formula, system, functional, remark, quadrupole coupling C_Q of ¹⁷O [MHz]
low-density a-InGaZnO4 model with ρ = 5.24 g·cm⁻³, "O atom (bonded to 2 In and 2 Zn; 3.19 Å from the defect) at an O vacancy (charge 0; the missing O was bonded to 2 In and 2 Zn; nearest metals In at 1.5 Å, Zn at 2.3 Å, In at 2.3 Å, Zn at 3.3 Å and Ga at 3.4 Å)", HSE06 on r2SCAN geometries, such values missed their lab check; a learned potential made the glass, -2.17